Crystal; Functional; Result
B-on-Si substitution with 2 Ti, 2 Ge and 2 Si neighbours at the a-Ti0.33(Si,Ge)0.67-on-Si0.5Ge0.5 contact (layer 1, site 3, sample 4); HSE06 with spin–orbit coupling; "segregation energy with respect to a bulk site -0.59 eV; electron SBH shift 0.100 eV"
-3%-strained Re(1 ML)/Pt(111) surface with adsorbed oxygen; r2SCAN (VASP, free layers: 2, k points: 12, layers: 4); "energy of adsorption of oxygen at 1/4 ML surface coverage -3.33 eV; differential O chemisorption energy (1/4 → 1/2 ML) -3.30 eV; E_ads(O) from 1/2 to 1 ML -2.99 eV"
O/Ni(111) at +1% strain; the mean of r2SCAN and BEEF-vdW; "energy of adsorption of oxygen at 1/4 ML surface coverage -2.42 eV; work function shift at 1/4 ML coverage 0.92 eV; surface–subsurface layer swap energy with adsorbed O 0.00 eV per atom"
the insertion of AlCl into ClH2Si-OH; CCSD(T) (PySCF, basis: cc-pV(T+d)Z); net energy change from reactants to products -90.34 kJ/mol
As impurity occupying Si site 13 in the amorphous Ti0.50Si0.50 contact film on Si (sample 6, neighbouring atoms: 6 Ti and 2 Si); r2SCAN (VASP, unrelaxed, k points: 4); "segregation energy with respect to a bulk site -0.68 eV; electron SBH shift -0.016 eV"
S hop along Si⁴⁺–O–Al_Si in -2.1%-strained a-SiO2 (Al substituted for Si⁴⁺, structure A, site 3, θ(Si–O–Si) = 123°, charge state -1); HSE06 hybrid DFT; net energy change on hopping 0.100 eV
S-decorated Mo Σ5(310) grain boundary (one S in void 1, one substituting for Mo at the compressed site); r2SCAN (our DFT code, on a learned potential's structure); specific resistance 1.653 fΩ m²
Si-doped Co Σ27(115) grain boundary (compact substitutional site); LDA (VASP, mesh ang: 32); energy of segregation per defect -0.0300 eV
C migration along the C(Si³⁺ site)–C(O site)–C(Si⁴⁺ site) path at the Si(111)/SiO2 interface (model A, across site 40, Si–O–Si angle 159°); r2SCAN (VASP, relaxed, arrangements: 3); net energy change on hopping 0.000 eV
aluminum replacing silicon at site 3 (surrounded by 1 Ti and 4 Si) in atomic plane 2 of sample 7 of an amorphous Ti0.50Si0.50 contact on silicon; r2SCAN (our DFT code, on VASP's structure); "segregation energy with respect to a bulk site -1.15 eV; electron SBH shift 0.210 eV"
iridium Σ5(210) boundary with an interstitial carbon impurity at site #1; LDA (CP2K, on a learned potential's structure, grid ry: 600, mesh ang: 28, transmission mesh ang: 130); specific resistance 0.712 fΩ m²
Cu Σ5(210) GB with interstitial C (site 2) and substitutional P (large-volume site); r2SCAN meta-GGA; "excess free volume 1.75 angstrom; specific resistance 0.747 fΩ m²"